Calculated properties

1. zinc-blende GaAs [F-43m], Zn on Ga's site next to a vacancy of As, charge +1, spin 1/2, about Cs symmetry, nucleus: Ga with 4 As at 2.45 to 2.47 Å, 4.04 Å from the atom with the most spin: DD-PBE0 on HSE06 geometries (remark: this charge is never the stable one) net spin on the atom (in its Voronoi cell) 0.017 electrons
2. model 2 of an amorphous SiO2 film on amorphous InGaZnO4, Zn atom (bonded to 4 O at 1.84 to 2.13 Å; 5.4 Å from the defect's centre; 1.7 Å into the amorphous InGaZnO4 from the interface) at an O vacancy with added H (charge +3; 0.3 Å into the amorphous InGaZnO4 from the interface) in a stack: r2SCAN ΔSCF on HSE06 geometries (remark: atoms' shifts narrowly missed their lab check; one small model of the interface; includes a wider rearrangement of the stack; atoms move off their sites; the passivant doesn't stay bonded at the defect) core-level Zn 2p binding-energy shift (relative to the same atom without the defect) 0.78 eV
3. F on N's site with added H near the interface of Si3N4 on the polar faces of GaN, Si3N4/GaN interface 1, gallium-polar (0001) orientation of the GaN, 1.2 Å into the GaN: r2SCAN (remark: one site in one model; its depth differs with its charge; not checked against measurements) binding energy (positive if bound) relative to a free H atom (charge +2 before and after) 1.70 eV, binding energy (positive if bound) relative to a free H atom (Fermi level at the VBM of GaN) 3.45 eV, binding energy (positive if bound) relative to a free H atom (Fermi level at mid-gap of GaN) 2.27 eV
4. P21/c monoclinic Hf0.5Zr0.5O2 in which N occupies 3.12% and F occupies 3.12% of the anion sites, σ = 0, single SQS configuration, Hf16Zr16O60N2F2: r2SCAN+rVV10 (remark: not checked against measurements) energy relative to the polar Pca21 phase -45.4 meV per formula unit
5. AlI3* → AlI2* + I* on a NiAl(110) slab (Al/Ni-terminated) with a preadsorbed EtCp coverage of 3.0 nm⁻², lateral cell area: 1.64 nm²: optB88-vdW//rev-vdW-DF2 (remark: the same calculation in rev-vdW-DF2 missed its lab check on clean surfaces' barriers; the saddle has no imaginary mode on a rigid slab; any barrier to entering the layer is left out) energy of the transition state relative to the gas-phase reactant -0.57 eV
6. Al(CH3)2Cl* → Al(CH3)Cl* + CH3* on the (110) face of RhAl, Al/Rh-terminated, with 11.9 F nm⁻² preadsorbed, lateral cell area: 1.01 nm²: r2SCAN+rVV10//rev-vdW-DF2 (remark: the same calculation in rev-vdW-DF2 missed its lab check on clean surfaces' barriers; the layer has a lower arrangement that the search missed; the saddle has no imaginary mode on a rigid slab; the surface itself rearranges; the layer rearranges into a higher form than its reference, and a lower one may exist; may include a further rebuilding of the surface; any barrier to entering the layer is left out) energy of the transition state relative to the gas-phase reactant -2.01 eV
7. bare germanium (001) wafer surface, 2×1 reconstructed, reaction SnCl2(g) → SnCl2* (addition to dangling bonds; the Sn atom bridges the two sites) at the two atoms of one dimer (bare Ge and bare Ge), lateral cell area of 2.56 nm²: r2SCAN+rVV10 (remark: not checked against measurements; one of the step's bonds has already formed) adsorption energy before reaction (negative if bound) -0.97 eV
8. fluorinated monoclinic ZrO2(-111), with 18.0 F per nm², reaction Zr* + 4 F* + 2 Si(CH3)3(OCH3)(g) → Zr vacancy + ZrF2(OCH3)2(g) + 2 SiF(CH3)3(g) at a top Zr atom (originally bonded to 6 F; already out on the surface, 6.4 Å from its lattice site), in a rebuilt form of the surface, 1.33 nm² cell: ωB97M-V//r2SCAN+rVV10 (remark: r2SCAN+rVV10 missed its lab check on which materials etch; the surface has many rebuilt forms, and lower ones may exist; the surface is metastable, as it has a lower form) overall reaction energy per atom removed 2.29 eV
9. amorphous Si3N4 with 4.3 F and 4.3 NH per nm², etch step (*N)2SiF2 + Cl(g) → (*N)SiClF2 + *N• (Cl• breaking the Si-N back bond, from the Si side; once the site has reacted with 1 HF), initial first coordination shell of one Si: F at 1.58, 1.58 Å and N at 1.73, 1.74 Å, in-plane cell area 1.16 nm²: rev-vdW-DF2//r2SCAN+rVV10 (remark: r2SCAN+rVV10 missed its lab check on barriers; a barrierless path may exist; a higher saddle may lie on the way; a lower path may exist; any barrier to the etchant's arrival is left out; its edge-sharing tetrahedra may be unusually reactive; one patch of a glass that a learned potential made; one site of one small amorphous model; semilocal DFT tends to lower or remove radicals' barriers; the product is barely a minimum; the saddle covers only a later part of the step; the saddle covers only part of the step; the surface is metastable, as it has a lower form) reverse barrier -0.01 eV
10. AbbA CbA HfSSe/GaSe bilayer, HfSSe on top with its Se plane facing GaSe, then Hf, then S, stacking listed bottom to top, anions in uppercase, layers strained to a common in-plane lattice constant: LDA (remark: not checked against measurements) energy relative to AbbA BaC stacking -19.35 meV per unit cell, interlayer spacing between the facing atomic planes 2.944 Å, electrostatic potential step (vacuum above minus below) -33.2 mV, interlayer shear mode of rigid layers 16.9 cm-1, interlayer breathing mode of rigid layers 28.6 cm-1
11. amorphous indium zinc oxide with an atomic In:Zn ratio of 5:1, In atom (bonded to 6 O; 3.83 Å from the defect) at an O vacancy (charge 0; the missing O was bonded to 3 In; nearest metals In at 1.5 Å, In at 1.9 Å, In at 2.7 Å, In at 2.8 Å and Zn at 2.9 Å): LAK on r2SCAN geometries (remark: such values missed their lab check, which had only other elements; a learned potential made the glass; the sign means little, as η is near 1) quadrupole coupling C_Q of ¹¹⁵In 173 MHz
12. amorphous ZnSnO3, reaction Sn-O + H2O → Sn-OH + H-O of one molecule with one Sn-O bond, at one 2.29 Å bond picked for a low product, with the attacked Sn bonded to 6 O, and the leaving O to 2 Zn and 2 Sn at angles of 97°, 102° and 133° to the bond: PBE0-D3(BJ) on r2SCAN+rVV10 geometries (remark: the same calculation in r2SCAN+rVV10 missed its lab check on reaction energies; a learned potential made the glass; other bonds change too; the search is unsure in glasses with a metal; the attacked bond doesn't fully break) reaction energy (from the free gas and the empty glass, negative if favourable) -0.15 eV
13. Al-for-Si substitution at the commensurate tetragonal MoSi2(110)/bcc Ta(110) interface, solute on the most compressed Si position, 1 solute per 1.06 nm² of interface area, 3:7 surface unit-cell matching, 24.7° relative rotation, Ta strains 1.4% and -3.1%: r2SCAN (remark: not checked against measurements; an idealized interface, with no sites tried inside the Ta) segregation energy from a substitutional site in bulk MoSi2 (negative if bound) 0.22 eV
14. Ir(111), with a quarter layer of O in fcc hollows (2×2), band of the Ru-C stretch of CH bonded to two C and Ru (one mode per cell) at the reacting site after the step RuCp2 → C10H9Ru* + H* (RuCp2 dissociates at a C-H bond of a ring), A_cell = 1.0 nm²: r2SCAN+rVV10 (remark: such values missed their lab check in r2SCAN+rVV10; the product may have lower forms) harmonic wavenumber 432 cm-1, harmonic wavenumber with D in place of H 413 cm-1
15. hydroxylated anatase TiO2(001), with 4.7 terminal OH per nm², C atom (in C2H6Al; bonded to 3 H and Al; C-Al 1.97 Å) of the adsorbed product of the step O-H* + AlMe3 → O-AlMe2* + CH4, coverage 0.78 per nm²: r2SCAN ΔSCF on r2SCAN+rVV10 geometries (remark: not checked against measurements; the real surface's full reconstruction is left out; the product may have lower forms) core-level C 1s binding-energy shift (relative to C bonded to 3 H and Al in gaseous AlMe3) -1.10 eV, initial-state part of the C 1s shift (relative to C bonded to 3 H and Al in gaseous AlMe3) 0.04 eV, final-state (screening) part of the C 1s shift (relative to C bonded to 3 H and Al in gaseous AlMe3) -1.14 eV
16. hydroxylated α-quartz SiO2(0001) (9.7 geminal OH/nm²), B atom (bonded to 3 H, and to O of the surface) of intact adsorbed BH3, areal coverage of 0.70 per square nanometer: r2SCAN on r2SCAN+rVV10 geometries Bader charge of B (ground state) 1.88 e, Bader charge of B (with the core hole, counting its charge) 0.23 e, adsorbate's gain of Bader electrons with the core hole (which overstates the charge transfer) 0.35
17. bare m-ZrO2(-111) surface, surface Zr atom (bonded to 6 O, and to O of the adsorbate; 1.3 Å below the adsorbate-free surface's top heavy atom) beside intact adsorbed H2O, areal coverage of 0.75 per square nanometer: PBEsol ΔSCF on r2SCAN+rVV10 geometries (remark: its lab check passed, but had no case like this; its calibration, in a metal, may not carry over; at best metastable, as a reacted form is lower; less sure for a transition metal in a compound) core-level Zr 3d5/2 binding energy (from the vacuum level of the adsorbate-free surface, calibrated to one measured line) 186.49 eV
18. the aqueous half-reaction [TiOCl2(H2O)3] + e⁻ ⇌ [TiCl2(OH)2(H2O)2]⁻: ωB97M-V/C-PCM//B3LYP-D4 with no outer waters and a literature proton hydration energy (remark: the same calculation in ωB97M-V/SMD missed its lab check; a structure keeps a stray imaginary mode) standard reduction potential vs SHE 0.00 V
19. aqueous Si-O hydrolysis of low-k OSG (cluster model Si(CH3)(OH)2-OSiH3), 1 further explicit water, in pure water, an alternative to the lowest path found, associative path: ωB97M-V/SMD//B3LYP-D4 (remark: this method missed its lab check) Gibbs energy barrier at 25 °C (largest rise from the reactants or any minimum reached first) 129.3 kJ/mol
20. initially clean m-HfO2(-111) with an adsorbed HCl density of 3.1 × 10¹⁴ cm⁻², removal of one surface atom as H2O(g), A = 1.31 nm² per surface cell: rev-vdW-DF2//r2SCAN+rVV10 (remark: not checked against measurements; a rebuilt layer, which a real surface needn't reach; an upper bound) removal energy (at the easiest site found, with any ligands taken from the surface) 1.25 eV
21. silicon-doped BAs (F-43m) with a dopant concentration of 5.7×10²⁰ atoms/cm³ (1.56% of the arsenic replaced), periodic charge-neutral doping, pristine r2SCAN lattice constants, SOC not included: HSE06 on r2SCAN geometries (remark: not checked against measurements) Fermi level below the valence band edge 0.247 eV, Fermi level below the conduction band edge 2.008 eV
22. Cu-on-Mo substitution at the tetragonal-MoSi2(110)/α-quartz-SiO2(0001) coincidence interface, O-terminated on the SiO2 side, interfacial solute density of one atom per 1.59 nm², 9:7 surface cells in coincidence at 19°, SiO2 side strained by 4.4% and 4%: r2SCAN (remark: not checked against measurements; an idealized interface, with no sites tried inside the SiO2; the partner has distorted) segregation energy from a substitutional site in bulk MoSi2 (negative if bound) (most stable site) -3.21 eV
23. As-substituted γ-InSe (R3m, 6.25% As on the Se site, 1.1×10²¹ cm⁻³), no SOC, bulk layered, periodic neutral dopants at the undoped r2SCAN+rVV10 lattice constants, 3m site beside 3 In, lower half of the layer in z: TASK on r2SCAN+rVV10 geometries (remark: the same calculation in HSE06 missed its lab check; another form is close in energy, and other methods may prefer it; the mass is rough, as the band is strongly mixed) optical effective mass of the holes 0.696 m_e, unscreened plasma energy 1.45 eV
24. adsorbate-free Al (111) facet, C atom (in C6O5W; bonded to O and W; one of 5 alike) of reacted W(CO)6 (split into C6O5W (on Al) and O (on Al)), areal coverage of 0.91 per square nanometer: r2SCAN on r2SCAN+rVV10 geometries (remark: other products may be lower) Bader charge of C (ground state) 0.63 e, Bader charge of C (with the core hole, counting its charge) -0.01 e, adsorbate's gain of Bader electrons with the core hole (which overstates the charge transfer) 0.77, range of the initial-state C 1s shifts over the like atoms (highest less lowest) 0.56 eV